First-principles data

Q: What does r2SCAN meta-GGA give for an O atom (bonded to 2 In and 1 Ga; 2.79 Å from the defect) at an O vacancy holding two H (charge 0; as two H on metals; the missing O was bonded to 2 In and 1 Zn; nearest metals In at 2.1 Å, In at 2.5 Å, Zn at 2.5 Å, Zn at 2.6 Å and Zn at 3.7 Å) in low-density non-crystalline InGaZnO4 (mass density 4.75 g/cm³) (remark: such values missed their lab check; a learned potential made the glass)?
A: The C_Q (e²qQ/h) of ¹⁷O is 5.87 MHz and the quadrupole asymmetry parameter η is 0.76.